DFT results

Li2CaHfF8 in I-4, (112) surface / r²SCAN / surface energy 0.58 J/m2
Mg15NbSi16O48 in Cm, (010) surface / r²SCAN / surface energy 0.80 J/m2